First-principles data

Q: What does r²SCAN+rVV10 give for triclinic Mo3 Na2 Te4 in P1̄?
A: The calculated band gap is 0.78 eV.

Task: estimate the r²SCAN+rVV10 result for SrRuSb in P4/nmm.
Answer: density 6.89 g/cm³, energy above competing phases 216 meV/atom, cohesive energy 4.38 eV/atom and states at Fermi level 0.67 per eV per atom

Task: estimate the r²SCAN, against HSE06's band edges result for H at an interstitial site in hexagonal Al3 C3 Y1 in P6₃/mmc.
Answer: formation energy of interstitial H⁺ at the valence-band top 0.38 eV

Q: What does HSE give for monoclinic Be1 Bi2 O9 Ta2 in Cc?
A: The calculated band gap is 4.18 eV.

Q: What does r²SCAN+U+rVV10 give for the (011̄) surface of triclinic iron orthovanadate?
A: The ionization potential is 7.28 eV.

Task: estimate the r²SCAN with independent particles and HSE06's gap, at 589 nm result for triclinic Be1 La1 Mg1 N4 P1 in P1 (gap: HSE06, wavelength: 589, thickness: 500).
Answer: refractive index at 589 nm, if that lies below the direct gap 2.31 and birefringence at 589 nm, if that lies below the direct gap 0.079

Q: What does r²SCAN give for rhombohedral Bi2 Na7 Nb5 O21 in R3?
A: The formation energy is -2.30 eV/atom.

Q: What does G0W0@r²SCAN give for trigonal Ga1 O6 Sc1 Te1 in P321?
A: The calculated band gap by G0W0 is 5.75 eV.

Q: What does r²SCAN give for the (111̄) surface of monoclinic B2 Ni5 in C2/c?
A: The adsorption energy of O by r2SCAN is -0.92 eV, the adsorption energy of N by r2SCAN is -1.00 eV and the adsorption energy of N less that of O by r2SCAN is -0.08 eV.

Task: estimate the the study of adsorption in the RPA (on RPBE's orbitals and structures) result for the (001) surface of orthorhombic Al2 Pd1 Ru1 in Pmma (sites: 2).
Answer: energy of H on one atom less that at its best other site, in the RPA 0.28 eV and energy of CO on one atom less that at its best other site, in the RPA -0.28 eV

Task: estimate the r²SCAN+rVV10 result for tetragonal Mg1 Nb2 Ta1 in P4/nmm.
Answer: formation energy 0.13 eV/atom

Q: What does r²SCAN give for tetragonal Be2 Co1 Fe1 in I4/mmm?
A: The volume is 9.5 Å³/atom.

Q: What does r²SCAN+rVV10 give for rhombohedral ditin trioxide in R3̄?
A: The magnetic moment is 0.00 μB/atom.

Task: estimate the r²SCAN result for the (201̄) surface of monoclinic beryllium monosulfide in P2₁.
Answer: surface energy 0.86 J/m2

Q: What does r²SCAN give for the (011) surface of La2MnTaO6 in P21/c?
A: The surface energy is 0.76 J/m2.

Q: What does r²SCAN+U give for triclinic Ni4 O27 V9 in P1̄?
A: The formation energy is -2.07 eV/atom.